According to HSE06 hybrid DFT, tetragonal PtHfSr (space group #129) has a density of states within about 0.4 eV of the Fermi level of 0.728 states/eV per atom.

At the DFT (PBEsol) level, cubic ZnLa2Mg (space group #225) shows a bulk modulus of 43 GPa.

At the SCAN+rVV10 level, a slab cut parallel to the (101) plane of Sn2PdMg2 (~9 Å thick, indexed on the ordered crystal's axes) shows a work function of 3.91 eV.

At the HSE06 hybrid DFT level, the (10-10) face of hexagonal cesium vanadium trichloride (space group #194) (12.4 Å thick film) (remark: not the ground state) shows an electron affinity of 0.84 eV.